[PBEsol0] zirconium titanium sulfide (ZrTiS₄) (P3̄m1, No. 164): calculated smallest direct gap = 1.789 eV
[HISS] yttrium lutetium oxide (YLuO₃) (Pnma, No. 62), +4.5% isotropic strain within the (001) plane: calculated smallest direct gap = 6.547 eV
[HSE06+D3(BJ)] IF (iodine monofluoride) (P2₁/c, No. 14): calculated smallest direct gap = 2.351 eV
[B1WC] β-Al2TiO5 (Cmcm): calculated smallest direct gap = 4.821 eV
[HSE12] LiCdPTe₄ (I4̄, No. 82), under uniaxial strain of -2.4% in the [110] direction: calculated smallest direct gap = 2.110 eV, energy relative to the unstrained cell = 1.059 meV/atom, uniaxial stress, positive in tension = -0.411 GPa
[AM05] potassium thallium vanadium selenide (K₂TlVSe₄) (I4̄2m, No. 121), under uniaxial strain of +2% in the [001] direction: calculated smallest direct gap = 1.228 eV
[evGW0@PBEsol] GeSiC₂ (P4̄m2, No. 115), 8 GPa: calculated smallest direct gap = 2.702 eV
[PBEsol+D3] B₂PSb (R3m, No. 160), +3% isotropic strain within the (112̄0) plane (remark: doubtful: the gap is so narrow that the bands may be crossed or inverted): calculated smallest direct gap = 1.163 eV
[B1WC] CsRbThSnS₄ (P2/m, No. 10): calculated smallest direct gap = 2.457 eV
[r²SCAN+SOC] Sc₂CuAgSn₂S₆ (Cm, No. 8), under uniaxial strain of +2% in the [100] direction: calculated smallest direct gap = 1.583 eV
[GLLB-SC] TiSiC2 (Cm): calculated smallest direct gap = 2.208 eV
[DD-RSH-CAM] H4PbNCl3 (R3), +2.25% shear strain between [1-100] and [0001]: calculated smallest direct gap = 4.787 eV
[TASK] SiTe₂ (silicon ditelluride) (I4̄2d, No. 122), +1.6% axial strain along [001] at fixed cross-section: calculated smallest direct gap = 2.388 eV
[MN12-L] B₂CTe (I4̄2d, No. 122): calculated smallest direct gap = 0.692 eV
[PBEsol0] In4AlPAs4 (R3m): calculated smallest direct gap = 1.588 eV
[TM] RbInF₂Cl₂ (P4/mmm, No. 123), constrained to the CsInF₂Cl₂ lattice: calculated smallest direct gap = 3.660 eV
[r²SCAN0] cadmium mercury telluride (Cd₃HgTe₄) (R3m, No. 160): calculated smallest direct gap = 1.786 eV [observed: Cd0.75Hg0.25Te (alloy, F-43m): optical gap 1.15 eV (film, electrodeposited as x = 0.72, annealed at 300 C with Hg loss, optical absorption)]
[r²SCAN+rVV10] Mg2Hg2ZnS5 (R3m), -0.75% biaxial strain in the (11-20) plane: calculated smallest direct gap = 0.886 eV
[LC-ωPBE] zinc thallium selenide (ZnTl₂Se₄) (I4̄2m, No. 121): calculated smallest direct gap = 4.874 eV
[GW (G0W0 from r²SCAN)] AlVO₄ (aluminum orthovanadate) (Fd3̄m, No. 227): calculated smallest direct gap = 5.222 eV
[r²SCAN] BaScCuTe3 (Cmcm): calculated smallest direct gap = 0.782 eV
[r²SCANh] ZrGeO4 (Cmmm), -0.75% biaxial strain in the (001) plane: calculated smallest direct gap = 2.929 eV
[r²SCAN+rVV10] SiSeH2 (Cm): calculated smallest direct gap = 2.530 eV
[HSE06] LiF (I4/mmm): calculated smallest direct gap = 9.483 eV [observed: LiF (NaCl structure, Fm-3m): band gap 13.6 eV]
[PBEsol] rhombohedral BiAlO₃: calculated smallest direct gap = 2.924 eV
[LDA] S (sulphur) (P3₂21, No. 154), under uniaxial strain of +0.75% in the [0001] direction (remark: doubtful: it relaxed to a cell whose proportions differ from the given one's by over 8%): calculated smallest direct gap = 1.572 eV
[HSE06] Ge3Si2C (I-4m2), +0.5% biaxial strain in the (001) plane (remark: doubtful): calculated smallest direct gap = 0.217 eV
[HSE06] CaGa4P4S (R3m): calculated smallest direct gap = 1.757 eV, hole mass (harmonic mean over directions) = 0.297 m_e
[HSE06] InAl₅AsSb₅ (P3m1, No. 156), 3 GPa: calculated smallest direct gap = 1.351 eV
[HSE06] B₄P₃Sb (Amm2, No. 38): calculated smallest direct gap = 1.206 eV
[HSE06] scandium gallium aluminum nitride (ScGaAl₂N₄) (P4̄2m, No. 111), under uniaxial strain of -3% in the [001] direction: calculated smallest direct gap = 4.682 eV
[DD-PBE0] Sc2In3AlN6 (Cmmm): calculated smallest direct gap = 2.044 eV